{"formula": "monoclinic selenium monosulfide", "sg": "P2", "xc": "PET-OMat-S (machine-learned potential)", "remark": "doubtful: it includes the strain energy of another functional's geometry", "energy of mixing from Se and S in the P3121 structure [meV/atom]": 38.01}